First-principles data

Q: What does one-shot HSE06 on r2SCAN+rVV10 orbitals and geometries give for a free-standing (-101) film of 8 cation layers cut from monoclinic (P21/c) Hf0.5Zr0.5O2 (Hf and Zr in alternate planes, with 3 × (O added as a peroxide) on each face per 35 Å² cell) (remark: not checked against measurements; the k-mesh can miss a band edge)?
A: The electron affinity (from the bulk band edge, mean of both faces) is 3.75 eV.

Q: What does r2SCAN+rVV10 give for a free-standing (111) slab of cubic (Fm-3m) HfO₂ with 5 cation layers (bare, held to its symmetry) (remark: not checked against measurements; keeps its phase only while its symmetry is held; the k-mesh can miss a band edge)?
A: The electron affinity (from the bulk band edge, mean of both faces) is 2.90 eV.

Q: What does r2SCAN+rVV10 give for a substrate-free ZrO₂ film 6 cation layers thick, cut parallel to the (100) plane of the antipolar Pbca crystal (indexed on a 10.1 × 5.3 × 5.1 Å cell, with 1 H2O taken up on each face per 27 Å² cell) (remark: not checked against measurements; sensitive to the arrangement of H; the k-mesh can miss a band edge)?
A: The electron affinity (from the bulk band edge, mean of both faces) is 2.67 eV.